DFT results

Task: estimate the TASK result for ZnSe (zinc(II) selenide) (No. 225).
Answer: average DOS within approximately ±0.4 eV of the Fermi level 0.196 states/eV per atom

Task: estimate the GAM result for mercury on the gallium site (5-fold site) in SrAu2Ga2 (No. 67) (1-in-12 replacement).
Answer: average DOS within approximately ±0.4 eV of the Fermi level 0.451 states/eV per atom

Q: What does HSEsol give for lithium on the aluminum site in B2 ruthenium monoaluminide (No. 221) (1-in-16 replacement)?
A: The average DOS within approximately ±0.4 eV of the Fermi level is 0.628 states/eV per atom.

Q: What does DFT-HSE06 give for a neutral vacant gold site in La5Pd2Au (No. 140) (cell size N_atoms = 32)?
A: The average DOS within approximately ±0.4 eV of the Fermi level is 0.891 states/eV per atom.

Q: What does rev-vdW-DF2 give for Ti4TaV3Si8 (Pmm2)?
A: The average DOS within approximately ±0.4 eV of the Fermi level is 0.621 states/eV per atom.

Q: What does DFT-PBEsol give for a neutral Ag-on-Sn antisite in Ag4SnSe5 (I4/m) (40-atom cell)?
A: The average DOS within approximately ±0.4 eV of the Fermi level is 0.478 states/eV per atom.

Q: What does HISS give for phosphorus on the carbon site (site 2 of 8) in Ta5Ti3C8 (No. 160) (12.5% P substitution)?
A: The average DOS within approximately ±0.4 eV of the Fermi level is 0.277 states/eV per atom.

Task: estimate the r2SCAN+D3(BJ) result for Sr2NbO4 (I4/mmm).
Answer: average DOS within approximately ±0.4 eV of the Fermi level 0.356 states/eV per atom

Q: What does r2SCAN+rVV10 give for Hf2ZrTaS8 (No. 8)?
A: The average DOS within approximately ±0.4 eV of the Fermi level is 0.275 states/eV per atom.

Task: estimate the r2SCAN+rVV10 result for zinc on the zirconium site in AlB2-type zirconium boride (1-in-8 replacement).
Answer: average DOS within approximately ±0.4 eV of the Fermi level 0.125 states/eV per atom

Task: estimate the DFT-r2SCAN result for Hf15TiIr8 (No. 166).
Answer: average DOS within approximately ±0.4 eV of the Fermi level 0.806 states/eV per atom

Q: What does HISS give for a neutral Cu vacancy in TaIr2Cu (P4/mmm) (32-atom cell)?
A: The average DOS within approximately ±0.4 eV of the Fermi level is 0.148 states/eV per atom.